DFT results

Crystal & Symmetry & System & Functional & Remark & Result & experiment \\
\hline
orthorhombic Rb$_{2}$AgNbS$_{4}$ & Fddd & - & DFT-HSE06 & - & computed least direct gap 3.15 eV & - \\
TaNbTe4 & P2/m & - & DFT (LDA) & - & volume 25 Å³ per atom & - \\
CuF3 & R-3c & - & DFT-r2SCAN & - & volume 11 Å³ per atom & - \\
cubic BaPd$_{8}$P & Fm$\bar{3}$m & - & DFT-PBEsol & - & energy of formation -0.2 eV per atom & - \\
tetragonal KYNi$_{3}$As$_{3}$O & P4/mmm & - & r²SCAN, from the Fermi surface & - & mean plasma frequency 4.32 eV & - \\
monoclinic NaPb$_{2}$SbTe$_{4}$ & C2/m & - & DFT-HSE06 & - & computed least direct gap 1.05 eV & - \\
NaNbTe2 & P63/mmc & gap: HSE06, wavelength: 1064, thickness: 500 & an independent-particle absorption spectrum (r²SCAN+rVV10, shifted to HSE06's gap) & on HSE06's gap & absorption coefficient at 1064 nm 2.21 per μm; limiting solar efficiency of a film 500 nm thick 20.2 %; refractive index at 1064 nm 4.62; birefringence at 1064 nm 1.974 & - \\
tetragonal La$_{2}$BeN$_{2}$ & I4/mmm & - & DFT-r2SCAN & - & density 6.36 g/cm³; energy above competing phases 47 meV/atom; cohesive energy 5.46 eV/atom; states at Fermi level 0.46 per eV per atom & - \\
orthorhombic RbAuC$_{4}$ & Pmma & - & r²SCAN+rVV10, from the optical spectrum & - & plasma energy of the free electrons 2.68 eV & - \\
orthorhombic La$_{2}$Zn$_{5}$Pb & Cmcm & - & DFT-r2SCAN & - & energy of formation -0.5 eV per atom & - \\
SrTeS2 & P-421m & start: r²SCAN & GW (G0W0@r²SCAN) & - & computed band gap 2.3 eV & - \\
Li4Ir2PdPt2 & R-3m & - & r²SCAN+rVV10 & - & density 12.39 g/cm³; energy above competing phases 85 meV/atom; cohesive energy 4.59 eV/atom; states at Fermi level 0.55 per eV per atom & - \\
BaSiO3 & Cmc21 & - & r²SCAN+rVV10 & - & energy of formation -3.3 eV per atom & BaSiO3 (amorphous): formation enthalpy -376 kcal/mol (298 K, glassy) \\
monoclinic Ta$_{2}$O$_{3}$BrCl$_{3}$ & Cm & - & DFT-r2SCAN & - & electronic permittivity 3.94 & - \\
cubic Li$_{2}$IrIn & F$\bar{4}$3m & - & DFT-PBEsol & - & computed band gap 0.0 eV & - \\
rhombohedral CaTi(BO$_{3}$)$_{2}$ & R$\bar{3}$ & - & DFT-HSE06 & - & computed band gap 4.9 eV & - \\